polar orthorhombic (Pca21) Hf0.75Zr0.25O2 with uncompensated vacancies on 4.69% of the O sites, stress-free, one quasi-random Hf24Zr8O61 cell, uniform polarization reversal with oxygen crossing the cation planes, through Pbcm by r²SCAN+rVV10 (remark: this method missed its lab check; real films switch at far lower fields) → E_c,int from the path's maximum slope, forward direction 14.8 MV/cm, E_c (intrinsic, max. path slope, backward) 13.7 MV/cm
gaseous NiH2, name: nickel dihydride by ωB97M-V//ωB97X-D3(BJ) (remark: a ground state's spin is unsure; spin-contaminated) → H(1s) character of the hole left by vertical ionisation 86 %, Ni(3d) character of the hole left by vertical ionisation 9 %, proportion of the orbital vacated on vertical ionisation lying outside the occupied shells of the free atoms 5 %, root-mean-square (RMS) radius of the orbital from which the electron is removed in vertical ionization 1.7 Å